Crystal & Space group & Case & Functional & Remark & Rigid-block cohesive strength estimated at the separation of maximum traction in r2SCAN [GPa] \\
\hline
AlN & P6$_3$mc & cleavage on the (0001) plane, wurtzite, cleavage between layers spaced by 1.90 Å, complementary Al- and N-terminated faces & r2SCAN+rVV10 on r2SCAN geometries & not checked against measurements & 51.9 \\
CdSe & F$\bar{4}$3m & cleavage on the (111) plane, cleaved between atomic layers 2.65 Å apart, one surface Cd-terminated and the other Se-terminated & PBEsol on rescaled r2SCAN geometries & not checked against measurements & 10.2 \\
PbSe & Fm-3m & cleavage on the (111) plane, cut between atomic planes 1.78 Å apart, with Se outermost on one side and Pb on the other & PBEsol on rescaled r2SCAN geometries & not checked against measurements; may be of another magnetic state & 13.0 \\